Computed values

HSE run on Ag1 Al1 Hg2 Te4 [I-42m], Pb-on-Ag substitution, 1-in-4 replacement finished: calculated largest Eg near the Fermi energy = 0.312 eV, calculated gap between the highest occupied and lowest unoccupied levels = 0.000 eV
DFT-LDA run on Cs2 F6 Na1 Ti1 (110) surface [Fm-3m], 12.3 Å thick layer finished: maximum spin magnetic moment on a single atom = 0.930 Bohr magnetons
r²SCAN run on Cu2 Hg1 S4 Si1 [Pmn2₁], As-on-Cu substitution, 1-in-8 replacement (remark: doubtful: the cells may differ in a second way, such as a distortion that only some of them made, so their differences needn't come from the stated change) finished: mean distance between the dopant and its 4 nearest neighbours = 2.534 Å
r²SCAN run on Cs2Fe2IBr5 [Cm] finished: net spin moment = 0.8 μ_B/atom
GGA-PBEsol run on Al3 Ni1 Pt2 [P4/mmm] finished: volume per atom = 13 Å3/atom
GGA-PBEsol run on SrZnCl4 [I41/a] finished: volume per atom = 25 Å3/atom
r²SCAN run on Ba1 O4 Y2 [Cmcm], neutral O vacancy defect (next to 3 Y), supercell size: 28 atoms, reference: pure elements finished: formation energy E_f = 7.1 eV
r²SCAN run on Cd5 O1 S4 [I-4m2] finished: harmonic mean of the directional hole effective masses = 0.358 m_e